First-principles data

Compound	Symmetry	Functional	Result	expt.
L12 Mn₃Rh	No. 221	DFT (r2SCAN)	magnetic moment at the Rh site 0.25 μB	-
rhombohedral MgCrF₆	No. 148	r²SCAN+U	magnetic moment at the Cr site 1.64 μB	-
tetragonal Li₂AcNpF₈	No. 82	r²SCAN+U	magnetic moment at the Np site 3.50 μB	-
rhombohedral Tl₃CrSb₃S₈	No. 166	r²SCAN+rVV10	magnetic moment at the Cr site 2.64 μB	-
monoclinic Ag₃MnPd₃O₈	No. 12	DFT (r2SCAN)	magnetic moment at the Mn site 2.53 μB	-
tetragonal Cr₂NiRh₅	No. 139	DFT (r2SCAN)	magnetic moment at the Cr site 2.74 μB; magnetic moment at the Ni site -0.88 μB	-
rhombohedral Mn₄SnTe₈	No. 166	r²SCAN+rVV10	magnetic moment at the Sn site 0.05 μB	-
hexagonal Hf₆MnSn₂	No. 189	DFT (r2SCAN)	magnetic moment at the Mn site 2.63 μB	-
monoclinic BaAgZnF₆	No. 5	DFT (r2SCAN)	magnetic moment at the Ag site 0.58 μB	-
monoclinic MnSnTe₄	No. 10	r²SCAN+rVV10	magnetic moment at the Mn site 3.66 μB	-
tetragonal Ti₂CoAg	No. 123	DFT (r2SCAN)	magnetic moment at the Ti site 0.28 μB; magnetic moment at the Co site 1.32 μB; magnetic moment at the Ag site 0.04 μB	-
CuPtF6	P-1	DFT (r2SCAN)	magnetic moment at the Cu site 0.77 μB	-
Hf4FeCu3	Pmmm	DFT (r2SCAN)	magnetic moment at the Fe site -1.65 μB	-
hexagonal Cr₄ZnGaC₂	No. 187	DFT (r2SCAN)	magnetic moment at the Zn site -0.04 μB; magnetic moment at the Ga site 0.09 μB	-
Pb2EuAtF5	P4/nmm	DFT (r2SCAN)	magnetic moment at the Eu site 6.82 μB	-
inverse weberite MnFeF₅·2H₂O	-	r²SCAN+U	magnetic moment at the Mn site 4.24 μB; magnetic moment at the Fe site -4.07 μB	MnFeF5(H2O)2 (phase not stated): ordered moment = 4.93 μB (for Mn, 1.5 K, Mn2+, neutron powder diffraction), ordered moment = 3.43 μB (for Fe, 1.5 K, Fe3+, neutron powder diffraction)
cubic ScHfCo₄	No. 216	DFT (r2SCAN)	magnetic moment at the Sc site -0.33 μB; magnetic moment at the Hf site -0.34 μB; magnetic moment at the Co site 1.41 μB	-
HfMo2Mn9	Cm	DFT (r2SCAN)	magnetic moment at the Hf site -0.10 μB	-
rhombohedral PaVCo₂H₆	No. 166	DFT (r2SCAN)	magnetic moment at the Pa site 0.24 μB; magnetic moment at the V site 0.84 μB; magnetic moment at the Co site 1.19 μB	-
monoclinic BaCa₆Mg₂	No. 12	DFT (r2SCAN)	magnetic moment at the Ba site 0.09 μB	-
monoclinic Ag₃GeCl₂F₆	No. 12	DFT (r2SCAN)	magnetic moment at the Cl site 0.11 μB	-
rhombohedral Cs₃Y₃NpSe₈	No. 166	r²SCAN+rVV10	magnetic moment at the Np site 3.06 μB	-
4H-BaRhO3	P63/mmc	DFT (r2SCAN)	magnetic moment at the Rh site 0.53 μB	-
Ti2TaMo2	R-3m	DFT (r2SCAN)	magnetic moment at the Ti site 0.10 μB	-